Simulation summary

monoclinic Pb3Se2Te [P2_1/m]; GW (G0W0@r²SCAN); computed smallest direct gap 0.951 eV
rhombohedral HfO3Sn [R3m]; PET-MAD-S 1.6+D3(BJ) (machine-learned potential); bulk modulus 132 GPa